1. Mg3CdZn2O6 [Cm], +2% isotropic strain within the (001) plane: PBE0@PBE theoretical VBM–CBM gap 3.62 eV